Calculated properties

Within r2SCAN+rVV10, NH adsorbed on α-quartz SiO2(0001) with 9.7 geminal silanols per nm² (coverage 0.70 per nm², reacted: NOH2 (with OH from the surface, on Si)) (remark: this method missed its lab check; other products may be lower) is found to have a reactive adsorption energy relative to the gas-phase molecule (negative = exothermic) of -1.31 eV.